DFT results

Q: What does DD-RSH-CAM give for the Nb_In defect in InAl₃As₄ (space group P4̄3m, no. 215) (an ordered alloy)?
A: The ZPL energy for electron capture by the +1 charge state is 1.65 eV, the structural relaxation energy after a defect of charge +1 captures an electron is 0.16 eV, the mean phonon energy of the q → q − 1 electron-capture transition with q = +1 is 33 meV, the Huang–Rhys factor (lower bound) for electron capture in the +1 charge state is 4.7, the classical barrier for nonradiative electron capture in the +1 charge state is 3.55 eV and the free-to-bound emission peak (radiative electron capture, initial q = +1) is 1.49 eV.

Task: estimate the HSE06 on r2SCAN geometries result for an O atom (bonded to 2 In, 1 Ga and 1 Zn; 3.90 Å from the defect) at interstitial H (charge -1; as a hydroxyl; nearest metals In at 2.6 Å, Ga at 2.8 Å, In at 2.9 Å, Ga at 3.0 Å and In at 3.1 Å) in a-InGaZnO (In:Ga:Zn = 2:3:1) (remark: such values missed their lab check; a learned potential made the glass; metals trap two of the electrons, and in HSE06 such forms are almost never as stable as charge +1; includes a lasting rearrangement of the glass).
Answer: ¹⁷O C_Q -3.05 MHz

Task: estimate the r2SCAN result for an O vacancy near the interface of amorphous Al2O3 on amorphous SiO2 (2.6 Å into the amorphous Al2O3 from interface 1, total charge +2, reaction: H in the O vacancy + H on a nearby anion → the vacancy + H2) (remark: one path at one site in one model; the H2 is bound to the site; not checked against measurements).
Answer: forward reaction barrier 0.30 eV, activation energy of the reverse reaction 0.08 eV and reaction energy 0.23 eV

Task: estimate the r2SCAN result for a Ga atom (bonded to 4 O at 1.82 to 1.91 Å) (the higher in coupling of 2 such) in amorphous oxide of Ga and Zn in the atomic ratio 1:1 (defect-free, quenched sample 3) (remark: such values missed their lab check; a learned potential made the glass).
Answer: nuclear quadrupole coupling constant C_Q of ⁷¹Ga 17.2 MHz and quadrupolar asymmetry parameter ηQ 0.73

Task: estimate the PBEsol on rescaled r2SCAN geometries result for the V_Si–Br complex in titanium disilicide (space group Cmcm, no. 63) (the lowest of the inequivalent Si sites, Br next to 4 Ti and 8 Si, including the vacancy's formation, Br taken from Br2 gas, removed Si referred to the pure element) (remark: not checked against measurements).
Answer: solution energy without ZPE correction 2.90 eV and heat of solution with the ZPE correction calculated in r2SCAN 2.92 eV

Q: What does LAK on r2SCAN geometries give for an In atom (bonded to 6 O; 2.84 Å from the defect) at two interstitial H from a split H2 (charge 0; as one H on metal and a hydroxyl; the metals nearest to either H are In at 1.7 Å, In at 2.7 Å, In at 2.8 Å, In at 2.9 Å and In at 3.2 Å) in amorphous form of In₂O₃ (remark: such values missed their lab check, which had only other elements; a learned potential made the glass; includes a lasting rearrangement of the glass)?
A: The ¹¹⁵In quadrupolar coupling constant C_Q is -283 MHz.

Task: estimate the PBEsol result for magnesium and silicon co-doped AlN, hexagonal BN-like polymorph with planarity enforced, 16.7% and 16.7% of cation sites respectively (clamped to the wurtzite phase's (0001) plane at +1% biaxial strain, one quasi-random Al32Mg8Si8N48 cell) (remark: not checked against measurements).
Answer: cell length a 3.157 Å and c-axis length 4.368 Å

Task: estimate the ωB97M-V/C-PCM//B3LYP-D4 result for the aqueous cleavage of the Nb-O bond of NbO(OH)2-ONbO(OH)2 (a cluster model of Nb2O5) by F⁻ (3 further explicit waters, etchant at 1 mol/L, a path on which the metal first binds the new group) (remark: this method missed its lab check; rough, as its top isn't a saddle; the metal has fewer neighbors than in many solids, so may react far more easily than its film; the metal may hold too few waters; ωB97M-V's barriers on metals are below measured ones; forms with a further bridge, which can be much lower, were left out).
Answer: activation free energy at 25 °C (largest rise from the reactants or any earlier minimum) 55.8 kJ mol⁻¹ and lg(k/s⁻¹) per bond from Eyring theory at 25 °C and c(etchant) = 1 mol/L 3.0